At the PET-OMat-S (machine-learned potential) level, the (10-10) Zr2N surface (#164) (11.3 Å film) shows a surface energy of 1.87 J/m^2.

At the SevenNet-l3i5 (machine-learned potential) level, Fe2YO6 (#162) shows a Hill shear modulus of 50.28 GPa, a Hill-averaged Young's modulus of 119.9 GPa, a second-order elastic constant C11 of 135.4 GPa, a second-order elastic constant C12 of 23.38 GPa, a second-order elastic constant C13 of 35.52 GPa and a second-order elastic constant C33 of 125.2 GPa.

At the GGA-PBEsol level, PdIrHfSc (#216) shows a second-order elastic constant C44 of 66.81 GPa, a νH of 0.389, a longitudinal acoustic velocity (polycrystalline average) of 4.248 km s⁻¹, a speed of sound (shear waves, polycrystal) of 1.813 km s⁻¹ and a θD from the mean sound velocity of 236.9 K.

According to PET-OMat-S (machine-learned potential), a neutral Ba vacancy in BaSrZn2 (R3m) (28-atom cell, from the pure elements) has an E_form of 0.94 eV.

According to LDA, the (10-10) Os2B3 surface (#194) (7.6 Å film) has a density of electronic states g(E) within roughly 0.2 eV on either side of the Fermi level of 0.328 states/eV per atom.

According to r²SCAN, MnCuRbTe2 (#44) has a largest atomic spin magnetic moment of 4.188 Bohr magnetons.

At the r²SCAN level, PtCu3Ni4Co2 (#5) shows a density of electronic states g(E) within roughly 0.4 eV on either side of the Fermi level of 0.889 states/eV per atom, a DOS spin polarization near EF of -60.28 %, a largest atomic spin magnetic moment of 2.004 Bohr magnetons and a mixing enthalpy with respect to Imm2 CoNi2Cu2 and Imm2 CoNi2Pt2 of -7.070 meV atom⁻¹.

At the TM level, the (10-10) surface of Mg3Ir2CuIn3 (P-62m) (13.2 Å film) (remark: doubtful) shows a density of electronic states g(E) within roughly 0.2 eV on either side of the Fermi level of 0.413 states/eV per atom.